{"formula": "Cd3 O4 Zn1", "sg": "Cmmm, #65", "xc": "HSE06 + SOC", "number density of carriers of each sign without doping at 600 K [per cm³]": 5.6e+15, "number density of carriers of each sign without doping at 900 K [per cm³]": 2.2e+17}
{"formula": "Bi1 O6 Re2", "sg": "C2/c, #15", "xc": "HSE06 + SOC", "number density of carriers of each sign without doping at 300 K [per cm³]": 1.6e+21, "number density of carriers of each sign without doping at 600 K [per cm³]": 1.6e+21, "number density of carriers of each sign without doping at 900 K [per cm³]": 1.7e+21}
{"formula": "H5 La2", "sg": "I41/amd, #141", "xc": "r2SCAN + SOC", "remark": "The undoped crystal's own electrons and holes change the coefficient by 10 μV/K or more up to 10²¹ per cm³ at 300 K, up to 10²¹ at 600 K and up to 10²¹ at 900 K, and the second set's often at heavier doping and lower temperature too. Those values, of which some even have their sign reversed, hang on the overlap, and on giving electrons and holes the same relaxation time. r2SCAN can close a real gap. HSE06 gives these bands no gap", "number density of carriers of each sign without doping at 300 K [per cm³]": 1.2e+21, "number density of carriers of each sign without doping at 600 K [per cm³]": 1.3e+21, "number density of carriers of each sign without doping at 900 K [per cm³]": 1.4e+21}
{"formula": "wurtzite InP", "sg": "P63mc, #186", "xc": "HSE06 + SOC", "number density of carriers of each sign without doping at 900 K [per cm³]": 1.8e+15}